## NH3 on 4H-SiC(000-1) terminated by one H atom per surface C atom, coverage 1.02 per nm², intact
rev-vdW-DF2//r²SCAN+rVV10 results
remark: not checked against measurements
adsorption energy (negative if bound): -0.13 eV

## the gas-phase ion-pair formation e⁻ + CHClBr → CClBr⁺ + H⁻ + e⁻
r²SCAN-D4//ωB97X-D3(BJ) results
remark: not checked against measurements
thermochemical threshold energy at 0 K: 11.84 eV